r2SCAN molecular dynamics gives the recoil ejection of H from the surface of pristine W(110) after an uptake of 3.5 H atoms nm⁻² (kick along the outward normal to the H atom, which has 3 H-W bonds to the surface and is outermost, 0.85 nm² cell at 0 K, one trajectory after a recoil of 3.352 eV) a normal kinetic energy of the H atom at 2.18 fs of 2.81 eV, a normal kinetic energy of the H atom at 4.72 fs of 1.76 eV, a normal kinetic energy of the H atom at 8.14 fs of 0.78 eV, a normal kinetic energy of the H atom at 12.28 fs of 0.39 eV and a normal kinetic energy of the H atom at 20.51 fs of 0.17 eV.